{"compound": "Hg4NbCl6", "space_group": "P-31m, #162", "method": "r²SCAN+rVV10", "calculated band-gap energy [eV]": 0.00}